r2SCAN meta-GGA gives interstitial H near the interface of SiO2 on 4H-SiC(1-100) (5.6 Å into the amorphous SiO2 from interface 2, bonded to 1 O at charge +1, bonded to 1 O at charge -1) (remark: one site in one model; a metastable level in HSE06; the H stays a proton, with its electrons on the stack's own atoms; the same calculation in HSE06 missed its lab check) a transition level above valence band of 4H-SiC (+1/0) of 2.24 eV.